Simulation summary

When Cu9Mg2Ho (P63/mmc, no. 194) is calculated with r2SCAN, the electron occupation of the 5d subshell per holmium atom is 2.5, the E_F-referenced center of mass of the occupied Ho 5d partial DOS is -2.87 eV, the electron occupation of the 3d subshell per copper atom is 9.8 and the E_F-referenced center of mass of the occupied Cu 3d partial DOS is -3.22 eV.

We ran r2SCAN on SnRu5Zr4 (P4/mmm, no. 123) and found that its electron occupation of the 5p subshell per tin atom is 2.6 and its E_F-referenced center of mass of the occupied Sn 5p partial DOS is -4.49 eV.

When Tl4SeIF (P21/m, no. 11) is calculated with r2SCAN+rVV10, the electron occupation of the 6s subshell per thallium atom is 1.8, the Tl 6s-band center vs. VBM (occupied states) is -4.76 eV, the electron occupation of the 6p subshell per thallium atom is 0.8, the Tl 6p-band center vs. VBM (occupied states) is -3.32 eV, the electron occupation of the 4p subshell per selenium atom is 4.5 and the Se 4p-band center vs. VBM (occupied states) is -1.71 eV.

When Pt2Pd2Y7 (Imm2, no. 44) is calculated with r2SCAN, the electron occupation of the 4d subshell per yttrium atom is 2.0, the E_F-referenced center of mass of the occupied Y 4d partial DOS is -1.99 eV, the electron occupation of the 4d subshell per palladium atom is 9.3, the E_F-referenced center of mass of the occupied Pd 4d partial DOS is -3.52 eV, the electron occupation of the 5d subshell per platinum atom is 9.0 and the E_F-referenced center of mass of the occupied Pt 5d partial DOS is -3.70 eV.